Calculated properties

trimolybdenum silicide (Mo₃Si) [No. 223], vanadium hopping between interstitial positions by r2SCAN meta-GGA -> Bader atomic charge of vanadium in the transition-state configuration 0.41 e, local magnetic moment on V in the transition state 0 μB, relaxation volume at the saddle point 20.7 Å³, d_min(V-Mo) at the TS 1.99 Å, d_min(V-Si) at the TS 2.28 Å
α-cristobalite SiO₂(101) surface with 4.9 single silanol groups per nm², V atom (in Cl3V; bonded to 3 Cl, and to 2 O of the surface) of the adsorbed product of the step O-H* + VCl4 → O-VCl3* + HCl, coverage 0.61 per nm² by r2SCAN on r2SCAN+rVV10 geometries (remark: the product may have lower forms; less sure, as electrons probably drifted into a level that the hole pulls down) -> QTAIM charge of V in the presence of the core hole, including the hole's charge 1.70 e, μ_spin(V) with the core hole 1.30 μB, adsorbate Bader electron gain in the core-hole state (overstates charge transfer) 0.46